According to r2SCAN+SOC, AuCu₄In in P3m1, #156 (remark: doubtful) has a density of states within about 0.2 eV of the Fermi energy of 0.269 states/eV per atom.
At the r2SCAN meta-GGA level, VMoP₂ in Imm2, #44 shows a density of states within about 0.2 eV of the Fermi energy of 0.509 states/eV per atom, a Fermi velocity averaged over the Fermi surface of 3.857 10⁵ m/s, a direction-averaged Drude plasma frequency of 4.054 eV and a direction-averaged ρλ of 13.00 10⁻¹⁶ Ω m².
At the DFT-LDA level, SnHg₃Se₂Te₂ in Fmm2, #42 (keeping the SnPb₃Se₂Te₂ lattice) shows a density of states within about 0.2 eV of the Fermi energy of 0.341 states/eV per atom.
According to optPBE-vdW, BaNi2P2 in I4/mmm (at 1.5 GPa) has a density of states within about 0.2 eV of the Fermi energy of 0.749 states/eV per atom.
According to r2SCAN meta-GGA, GaIn₂SbTe₆ in Pm, #6 has a density of states within about 0.2 eV of the Fermi energy of 0.208 states/eV per atom.
According to mBEEF, CdTi4SnC2 in P-6m2 has a density of states within about 0.2 eV of the Fermi energy of 0.355 states/eV per atom.
At the DFT (PBEsol) level, NaFeTiS4 in Cm (at 2.5 GPa) shows a density of states within about 0.2 eV of the Fermi energy of 0.459 states/eV per atom, a spin polarisation near the Fermi level of -70.04 % and a max. atomic spin moment m_s of 0.870 μB.
According to optB88-vdW, Hg₂Ga₂S₃Te in P3m1, #156 (at a pressure of 1 GPa) has a density of states within about 0.2 eV of the Fermi energy of 0.541 states/eV per atom.
According to HSE06 hybrid DFT, Ti₆N in Cmmm, #65 has a density of states within about 0.2 eV of the Fermi energy of 0.341 states/eV per atom, a Voigt–Reuss–Hill shear modulus of 100.4 GPa, a VRH Young's modulus of 243.7 GPa, a Poisson's ratio ν_H in the Hill approximation of 0.214, an isotropic aggregate V_P of 7.619 km s⁻¹ and a speed of sound (shear waves, polycrystal) of 4.596 km s⁻¹.
At the r2SCAN+rVV10 level, ZrPd₂Mg in P6₃/mmc, #194 shows a density of states within about 0.2 eV of the Fermi energy of 0.599 states/eV per atom.
According to optB88-vdW, Mg₂AgAl in P6₃/mmc, #194 (keeping the Mg₂PdAl lattice) has a density of states within about 0.2 eV of the Fermi energy of 0.277 states/eV per atom.
According to DFT-LDA, ScPtPdIn in F-43m has a density of states within about 0.2 eV of the Fermi energy of 0.462 states/eV per atom and a Fermi velocity averaged over the Fermi surface of 6.654 10⁵ m/s.
At the r2SCAN meta-GGA level, IrB₄ in R3̄m, #166 shows a density of states within about 0.2 eV of the Fermi energy of 0.297 states/eV per atom, a direction-averaged Drude plasma frequency of 4.480 eV, a bare in-plane plasma frequency ω_p,ab of 4.471 eV, an intraband plasma energy for polarisation parallel to the c axis of 4.499 eV, a direction-averaged ρλ of 13.02 10⁻¹⁶ Ω m² and a bulk resistivity × MFP, basal plane of 12.95 10⁻¹⁶ Ω m².
According to v2-sregTM, AuRh₃ in P6̄m2, #187 has a density of states within about 0.2 eV of the Fermi energy of 1.691 states/eV per atom and a Fermi velocity averaged over the Fermi surface of 2.852 10⁵ m/s.
According to HSE06 hybrid DFT, ZrMo2AlN4 in P3m1 has a density of states within about 0.2 eV of the Fermi energy of 0.298 states/eV per atom.
At the mBEEF level, ZrNbRe2 in P4/mmm (+3.38% shear strain between [100] and [001]) shows a density of states within about 0.2 eV of the Fermi energy of 0.564 states/eV per atom, a Fermi velocity averaged over the Fermi surface of 5.593 10⁵ m/s, a total energy per atom referenced to zero strain of 5.728 meV/atom and a shear stress τ of 3.358 GPa.